Calculated properties

Task: estimate the HISS result for V_N defect in the interface region of Al₂SiO₅ on GaN(0001) (0.8 Å into GaN from interface 2, N-polarity (0001̄) face of GaN touching Al₂SiO₅, 3 bonds to Ga and 1 to Si) (remark: one site in one model; shallow levels aren't counted; includes a wider rearrangement of the stack).
Answer: stable charge with the Fermi level at the VBM of GaN 3 e and stable charge with the Fermi level at the CBM of GaN 0.00 e

Q: What does TASK give for a Ga vacancy near the interface between HfO₂ and GaN(0001) (1.6 Å into GaN from interface 2, N-face GaN (0001̄) / HfO₂, 4-fold N coordination) (remark: one site in one model; shallow levels aren't counted; the defect moves or rebonds away from this site; includes a wider rearrangement of the stack)?
A: The stable charge with the Fermi level at the VBM of GaN is 4 e and the stable charge with the Fermi level at the CBM of GaN is -3 e.

Task: estimate the TASK result for a near-interface O interstitial at Al₂O₃ on GaN(0001) (0.1 Å into the amorphous Al2O3 from interface 2, the N face, (000-1), of GaN against Al2O3, bonded to 3 Al at charge 0, bonded to 3 Al at charge -2) (remark: one site in one model; shallow levels aren't counted; includes a wider rearrangement of the stack; the defect moves or rebonds away from this site; its depth differs with its charge).
Answer: stable charge with the Fermi level at the VBM of GaN 0.00 e and stable charge with the Fermi level at the CBM of GaN -2 e

Q: What does HSE06 hybrid DFT give for a near-interface Ga vacancy, SiO₂ on the polar faces of GaN (interface 1: Ga-polar GaN(0001) against SiO₂, site 3.3 Å into GaN with 4 N neighbours) (remark: one site in one model; shallow levels aren't counted; the defect moves or rebonds away from this site)?
A: The stable charge with the Fermi level at the VBM of GaN is 3 e and the stable charge with the Fermi level at the CBM of GaN is -3 e.